* GB diffusion of Sb in the Σ5 (210)[001] symmetric tilt GB of fcc Rh: RPBE (remark: the same calculation in r2SCAN missed its lab check) E_segr vs the solute in its ground-state site in bulk Rh (<0 = bound) -0.71 eV